## Ba2TmMoO6 (I4/mmm, #139)
r2SCAN+U results
formation enthalpy: -3.1 eV atom⁻¹

## ScMg3Pt12 (P4/mmm, #123)
r²SCAN results
formation enthalpy: -0.7 eV atom⁻¹

## Rb2NaNiBr6 (R-3m, #166)
r2SCAN+U+rVV10 results
formation enthalpy: -1.3 eV atom⁻¹

## Sr14Al8As3 (R-3)
r²SCAN results
formation enthalpy: -0.6 eV atom⁻¹

## LiZn2ReN4 (Pmn21, #31)
r²SCAN results
formation enthalpy: -0.4 eV atom⁻¹

## K2PuO4(O2) (C2/m, #12)
r²SCAN results
formation enthalpy: -1.9 eV atom⁻¹

## BaLa2CuS4 (Cmcm, #63)
r2SCAN+rVV10 results
formation enthalpy: -2.1 eV atom⁻¹

## KTi6S8 (P-3, #147)
r²SCAN results
formation enthalpy: -1.7 eV atom⁻¹